First-principles data

TeSe2 (Cmmm); PET-MAD-S 1.6 (machine-learned potential) (remark: doubtful: it includes the strain energy of another functional's geometry); ΔE relative to C2: 59.20 meV atom⁻¹